the gas-phase oxidative addition Rh(EtCp) + HF → RhH(EtCp)F was studied in r2SCAN-D4//ωB97X-D3(BJ) (remark: the same calculation in ωB97M-V missed its lab check on activation energies), where its ΔH‡(298 K) relative to separated reactants on the singlet surface equals -29.9 kJ mol⁻¹.

Within HISS, a substitutional Cu impurity at the Ti site (Cu_Ti) in rutile titanium dioxide (total spin moment of 4 μB in the +1 charge state and 3 μB in the 0 charge state) (remark: the same atoms are lower as another defect; depends on the cell's size; the host itself traps this carrier about as well; this method missed its lab check) is found to have a (1+/0) thermodynamic transition level above the valence band edge of 0.93 eV and a (1+/0) thermodynamic transition level below the conduction band edge of 3.22 eV.

An O atom (bonded to 1 In and 3 Zn; 2.73 Å from the defect) at an O vacancy holding one H (charge -1; as H on metal; the missing O was bonded to 1 In and 3 Zn; nearest metals Zn at 1.7 Å, Zn at 1.9 Å, Zn at 2.0 Å, In at 2.4 Å and Zn at 3.6 Å) in amorphous indium gallium zinc oxide with an atomic ratio of In:Ga:Zn = 1:1:4 was studied in LAK on r2SCAN geometries (remark: such values missed their lab check; a learned potential made the glass; it may ionize in a larger cell; metals trap two of the electrons, and in HSE06 such forms are almost never as stable as charge +1; includes a lasting rearrangement of the glass), where its ¹⁷O quadrupole coupling C_Q (eQV_zz/h) equals 3.64 MHz.

Within r2SCAN+rVV10, the reaction Al-N-H* + Si2Cl6 → Al-N-Si(SiCl3)Cl2* + HCl (next cycle's ligand exchange; following N-H* + AlMe3 → N-AlMe2* + CH4 and then N-AlMe2* + NH3 → N-AlMe(NH2)* + CH4 and then N-AlMe(NH2)* + NH3 → N-Al(NH2)2* + CH4; the grafted Al is bonded to one N and two NH2 of the surface; SiCl3 = trichlorosilyl) on (0001) surface of β-Si3N4 covered with NH2 (6.0 nm⁻²) and NH (6.0 nm⁻²) (calculated in a cell of 1.50 square nanometers) is found to have a d(Si–N) of the new bond in the product of 1.66 Å.

an O vacancy near the interface of HfSiO4 on Si(001) (7.1 Å into the amorphous HfSiO4 from interface 1, the upper (001) face of Si against HfSiO4, total charge +1, reaction: H in the O vacancy → the vacancy + H on a nearby anion) was studied in r2SCAN + transition-state theory with a kT/h prefactor (remark: one path at one site in one model; the products have a lower arrangement; not checked against measurements), where its log10 of the reverse-reaction rate per second with zero-point vibrational energy correction, 125 °C equals 10.6 and its log10 of the reverse-reaction rate per second with zero-point vibrational energy correction, 400 °C equals 11.8.

Within PBEsol ΔSCF on r2SCAN+rVV10 geometries, an As atom (bonded to 3 H, and to Ge of the surface) of intact adsorbed AsH3 on clean Ge(100)-p(2×2) with buckled dimers (surface concentration Γ = 0.78 nm⁻²) (remark: its lab check passed, but had no case like this; its calibration, in a metal, may not carry over; at best metastable, as a reacted form is lower) is found to have a BE(As 3d5/2) relative to E_vac of the surface prior to adsorption (single-line experimental calibration) of 48.04 eV.

Within rev-vdW-DF2, the band of the bend of OH bonded to Ga and In (mixed with the antisymmetric W-F stretch of F bonded to W; the 4th highest in wavenumber of 4 such; one mode per cell) at the reacting site before the step O-H* + O-WF5* → (O)2WF4* + HF (earlier: WF6 binds at O-H and loses F as HF) on InGaZnO4 (amorphous, surface OH: 6.9 nm⁻²) (cell covering 1.2 square nanometres) (remark: such values missed their lab check in r2SCAN+rVV10; one small patch, and a learned potential made the glass) is found to have a vibrational frequency in the harmonic approximation of 458 cm⁻¹.

An O atom (neighbours Ga at 1.82 Å (which has 4 O), In at 2.11 Å (6 O), In at 2.22 Å (6 O)) in amorphous indium gallium zinc oxide with an atomic ratio of In:Ga:Zn = 3:2:1 (quenched sample no. 7, free of defects) was studied in DFT-r2SCAN (remark: not checked against measurements; a learned potential made the glass), where its initial-state O 1s core-level binding energy shift relative to the O average in the defect-free film equals 0.08 eV.

Within rev-vdW-DF2, an ordered monolayer of the thiol C11H25NS (R-SH → RS* + H*, R = 11-aminoundecyl, H* on a surface anion) on bare (001) surface of the monoclinic polymorph of WO3 (areal density 3.69 nm⁻², 2-molecule supercell) (remark: not checked against measurements; protons moved, so the layer isn't quite the equation's product) is found to have an average reaction energy per adsorbate (uncoated surface and gas as reference, negative = favourable) of -1.84 eV and a ΔE_rxn per unit area (vs uncoated surface + gas, negative if exothermic) of -6.8 eV/nm².

Within rev-vdW-DF2, the band of the Si-O stretch of OH bonded to Hf and Si (one mode per cell) at the reacting site after the step O-H* + HfCl4 → O-HfCl3* + HCl on α-quartz SiO2(0001) with 9.7 geminal silanols per nm² (1.4 nm² cell) (remark: the product may have lower forms) is found to have a mean bond distance of the stretching bonds of 1.686 Å.

the reaction CH3CH2OH* → CH2CH2OH* + H* on Rh(111) precovered with 2.5 Me-amd per nm² (1.57 nm² cell, Me-amd: N,N'-dimethylacetamidinate) was studied in r2SCAN+rVV10//rev-vdW-DF2 (remark: the same calculation in rev-vdW-DF2 missed its lab check on clean surfaces' barriers; the slab's lower magnetic state isn't used), where its energy barrier for the surface reaction from the adsorbed initial state equals 0.80 eV and its reverse barrier height, E_b,rev, from products at infinite separation on the surface equals 0.85 eV.

Within PBE0-D3(BJ)//ωB97X-D3(BJ), the reactant complex of the gas-phase protolysis Ir(cod)Cp + HCl → Ir(cod)Cl + CpH (singlet; cod: 1,5-cyclooctadiene) (remark: not checked against measurements) is found to have a relative enthalpy at 298 K (vs. separated reactants) of -33.0 kJ mol⁻¹.